First-principles data

Within WC, a sheet of BiGaTe3 (remark: doubtful) is found to have an E_vac − E_VBM of 4.25 eV.
Within r2SCAN+rVV10, a 2D form of TiSn2S6 (+1.5% in-plane biaxial strain) is found to have an E_vac − E_VBM of 6.81 eV.
Within DFT (PBE), a 2D form of InS (indium(II) sulfide) (-1% in-plane biaxial strain) is found to have an E_vac − E_VBM of 5.76 eV.
A 2D form of ZnSn2O3 was studied in DFT-LDA, where its E_vac − E_VBM equals 5.16 eV.
Within DFT (PBEsol), a sheet of BiSbTe3 is found to have an E_vac − E_VBM of 5.13 eV.
A 2D form of Ga2TeSe (uniaxial ΔL/L_0 = +1% along the in-plane direction orthogonal to a shortest lattice vector) was studied in DFT-LDA (remark: doubtful), where its E_vac − E_VBM equals 5.74 eV.
A 2D form of ZrTiSn2S8 (+0.75% in-plane biaxial strain) was studied in HSEsol, where its E_vac − E_VBM equals 7.25 eV.
Within HSE03, a sheet of HfZrP2ICl is found to have an E_vac − E_VBM of 5.90 eV.
Within rSCAN, a 2D form of HfSSe (+2.25% in-plane biaxial strain) (remark: doubtful) is found to have an E_vac − E_VBM of 6.35 eV.
A 2D form of Sn3PbO4 (uniaxial ΔL/L_0 = -0.8% along the in-plane direction orthogonal to a shortest lattice vector) was studied in DFT (PBEsol) (remark: doubtful), where its E_vac − E_VBM equals 5.48 eV.
A 2D form of B2PN (-1.5% in-plane biaxial strain) was studied in DFT (r2SCAN), where its E_vac − E_VBM equals 4.80 eV.
Within DFT (PBEsol), a sheet of WSSe (remark: doubtful) is found to have an E_vac − E_VBM of 5.10 eV.